Computed values

BiScO3 [Pnma], at 300 K / DFT-r2SCAN / lattice thermal conductivity: 2.8 W/mK / isotopically pure lattice thermal conductivity: 2.8 W/mK / lattice thermal conductivity at a grain size of 100 nm: 2.2 W/mK / phononic thermal diffusivity: 1.0 mm²/s / volumetric heat capacity at constant volume: 2.64 MJ/(m³ K) / heat-capacity-weighted anharmonic linewidth-to-frequency ratio in percent: 4.1
Al2CaCl8 [I4_1/acd] / r2SCAN+rVV10 (remark: without LO-TO splitting) / highest-frequency Γ mode without LO–TO splitting: 556 cm-1